Calculated properties

At the r2SCAN, from the optical spectrum level, CaNiGeH (space group P4/nmm, no. 129) (wavelength: 633, thickness: 10) shows a plasma energy of the free electrons of 4.32 eV.
At the r2SCAN, from the optical spectrum level, SrTl (space group Pm-3m, no. 221) shows a plasma energy of the free electrons of 5.77 eV.
According to r2SCAN, from the optical spectrum, MgCuIn (space group P-62m) has a plasma energy of the free electrons of 6.26 eV.
At the r2SCAN, from the optical spectrum level, LiCaTl (space group P-6m2) shows a plasma energy of the free electrons of 3.76 eV.